crystal & symmetry & case & theory & theoretical E$_{g}$ [eV] \\
\hline
intermetallic Rh$_{2}$Pt & I4/mmm, tetragonal & - & rev-vdW-DF2 & 0.00 \\
PrMnGe & P4/nmm & - & DFT-HSE06 & 0.00 \\
MgRuO4 & P2/c & (001) surface, 10.1 Å film & DFT-PBEsol & 0.00 \\
calcium silver gold arsenide Ca$_{2}$AgAuAs$_{2}$ & P-6m2, hexagonal & - & HSE12s & 0.00 \\